{"compound": "GeSi3O8", "space_group": "Cmmm", "method": "DFT-PBEsol", "theoretical E_gap [eV]": 3.85}
{"compound": "CaPbTi2O6", "space_group": "No. 25", "system": "neutral V_O center (site 4 of 4), 30-atom cell, from the pure elements", "method": "MACE-MPA-0 (machine-learned potential)", "remark": "doubtful: it relaxed to a cell whose proportions differ from the given one's by over 8%", "formation enthalpy [eV]": 4.96}
{"compound": "Na3AsSe3", "space_group": "No. 198", "system": "S_Se center, 1 in 12", "method": "DFT-PBEsol", "energy of substitution [eV]": -0.19}
{"compound": "PbBi2Se4", "space_group": "No. 166", "method": "DFT-PBE", "theoretical Eg^dir [eV]": 0.343, "expt.": "band gap 0.32 eV"}